First-principles data

With PBEsol, we obtain for Cd₄ZnS₄Te (I4̄m2) a θ_D from the mean sound velocity of 214.8 K.
Calculations on titanium iron sulfide (Ti₄FeS₄) (I4/m) with PET-OMat-S (machine-learned potential) yield a θ_D from the mean sound velocity of 500.5 K.
With MACE-MPA-0 (machine-learned potential), we obtain for Pt2PdSn (P4/mmm) a θ_D from the mean sound velocity of 246.8 K.
With PBEsol, we obtain for Cu₂CdSiTe₃Se (Cm) a θ_D from the mean sound velocity of 226.1 K.
Calculations on MgHg₃S₃Te (Pmn2₁) with PBEsol yield a θ_D from the mean sound velocity of 167.5 K.
Calculations on CsNaMg2As2 (P4mm) with PBEsol yield a θ_D from the mean sound velocity of 197.1 K.
When GaP (zincblende, F-43m) is measured, the Debye temperature is 450 K (0 K). With PET-OMAD-S (machine-learned potential), we obtain for wurtzite gallium monophosphide a θ_D from the mean sound velocity of 397.5 K.
Calculations on NaAsCO (R3̄) with PBEsol yield a θ_D from the mean sound velocity of 217.8 K.
Calculations on lithium copper scandium telluride (LiCuSc₂Te₄) (I4̄2m) with LDA yield a θ_D from the mean sound velocity of 125.1 K.
With PBEsol, we obtain for KLaSeTe (R3m) a θ_D from the mean sound velocity of 198.9 K.
With PBEsol, we obtain for strontium tin selenide (SrSnSe₂) (P4/mmm) a θ_D from the mean sound velocity of 240.0 K.
With r²SCAN, we obtain for SrAg₂GeS₃Se (P1) a θ_D from the mean sound velocity of 216.9 K.
With BLYP, we obtain for ZrAgAl intermetallic (P6̄m2) a θ_D from the mean sound velocity of 332.4 K.
With Stillinger-Weber (force field), we obtain for Cd3Zn2S4Te (Imm2) a θ_D from the mean sound velocity of 303.0 K.
With PBEsol, we obtain for Li₄Sr₃SnGeN₆ (Cm) a θ_D from the mean sound velocity of 445.2 K.
With LDA, we obtain for CsRbGeCl₄ (I4mm) a θ_D from the mean sound velocity of 191.4 K.
Calculations on CuAuAg4 (C2/m) with LDA yield a θ_D from the mean sound velocity of 232.9 K.
Calculations on magnesium scandium germanide (Mg₂ScGe) (P4/mmm) with PBEsol yield a θ_D from the mean sound velocity of 455.2 K.
Calculations on Mg₄N₂ClI (R3̄m) with PBEsol yield a θ_D from the mean sound velocity of 473.1 K.
Calculations on AlGeTe₂ (R3̄m) with HSE06 yield a θ_D from the mean sound velocity of 270.8 K.
Calculations on scandium sesquiselenide (Pnma) with rVV10 yield a θ_D from the mean sound velocity of 315.5 K.
With PBEsol, we obtain for TaAsSe (Pbcm) a θ_D from the mean sound velocity of 299.1 K.
Calculations on RuPt₂ intermetallic (P3̄m1) with r²SCAN yield a θ_D from the mean sound velocity of 334.7 K.
Calculations on Ba2Y2O5 (Ima2) with MACE-MPA-0 (machine-learned potential) yield a θ_D from the mean sound velocity of 337.2 K.